First-principles data

We ran r²SCAN on O at an interstitial site (Oᵢ) in niobium carbide in No. 225 (minimum-energy configuration, O_C plus kicked-out C, O coordination 6 Nb + 1 C, off-lattice host C) and found that its O vibrational energy ħω (lowest of three modes, frozen host lattice) is 36 meV, its second-lowest of the three local vibrational mode energies of O (host atoms fixed) is 37 meV and its highest of the three localised-mode energies of oxygen (frozen host) is 47 meV. When O trapped at a vacancy of N in TiTaN2 in I41/amd (O next to 3 Ta and 3 Ti and 2 N) is calculated with r²SCAN (remark: the real crystal is probably full of vacancies, unlike this ideal one), the O vibrational energy ħω (lowest of three modes, frozen host lattice) is 36 meV, the second-lowest of the three local vibrational mode energies of O (host atoms fixed) is 41 meV and the highest of the three localised-mode energies of oxygen (frozen host) is 42 meV.